Calculated properties

tetragonal MnFe2Co(110) surface (P4mm) (slab thickness = 3.9 Å) was studied in MEAM (force field), where its E_surf equals 1.93 J/m².

Within GGA-PBEsol, aluminum arsenide(110) surface (slab thickness = 18.1 Å) (remark: doubtful: it includes the strain energy of another functional's geometry) is found to have an E_surf of 0.82 J/m².

tetragonal Ba122(100) surface (slab thickness = 7.8 Å) was studied in SevenNet-l3i5 (machine-learned potential), where its E_surf equals 0.78 J/m².

hexagonal ZrWC2(11-20) surface (P-6m2) (slab thickness = 9.1 Å) was studied in GGA-PBEsol, where its E_surf equals 2.73 J/m².